Calculations on the La–C complex (LaHf–CO) in monoclinic HfO₂ (P2₁/c, No. 14) (charge +2, spin 1/2, on the O site with 3 Hf at a mean 2.08 Å, about C1 symmetry, nucleus: Hf with 7 O at 2.04 to 2.26 Å and 1 C at 2.47 Å, 2.47 Å from the atom with the most spin) with r2SCAN on HSE06 geometries (remark: the isotropic part lacks core polarization) yield an A_iso(¹⁷⁷Hf) of -12.8 MHz and an axial part (A∥ − A_iso)/2 of the ¹⁷⁷Hf hyperfine tensor of 1.69 MHz.